crystal  system  functional  remark  log10 uptake rate on Ru(0001) minus log10 uptake rate on Al<sub>2</sub>O<sub>3</sub> at 150 °C  log10 uptake rate on Ru(0001) minus log10 uptake rate on Al<sub>2</sub>O<sub>3</sub> at 250 °C  log10 uptake rate on Ru(0001) minus log10 uptake rate on Al<sub>2</sub>O<sub>3</sub> at 350 °C
bare ruthenium(0001) versus amorphous Al<sub>2</sub>O<sub>3</sub>, OH coverage 7.2 nm⁻²  initial uptake of tricarbonyl(1,3-cyclohexadiene)ruthenium with no inhibitor, precursor supplied at 10 Pa  transition-state theory on optB88-vdW//r2SCAN+rVV10 (no better than guessing on published processes)  r2SCAN+rVV10 missed its lab check on sticking probabilities; first steps on ideal surfaces, not a film's selectivity; one patch of a glass that a learned potential made; the slab has a lower form; this approach missed its lab check on selectivity; uptake on Ru(0001) may be too high  10.4  9.4  8.6